{"formula": "VMo4Ir5", "sg": "P4/mmm", "case": "(110) surface, 7.7 Å film", "xc": "HISS", "remark": "doubtful: it includes the strain energy of another functional's geometry", "surface formation energy [J m⁻²]": 3.72}
{"formula": "In₂BiTe", "sg": "Cmcm", "case": "(010) surface, d_slab = 8.9 Å", "xc": "SG4", "remark": "doubtful: it includes the strain energy of another functional's geometry", "surface formation energy [J m⁻²]": 0.30}
{"formula": "PdAg₃", "sg": "P6₃/mmc", "case": "(0001) surface, d_slab = 11.6 Å", "xc": "HISS", "remark": "doubtful: it includes the strain energy of another functional's geometry", "surface formation energy [J m⁻²]": 0.88}
{"formula": "B₂PSb", "sg": "R3m", "case": "(112̄0) surface, d_slab = 8.6 Å", "xc": "GGA-PBEsol", "surface formation energy [J m⁻²]": 1.22}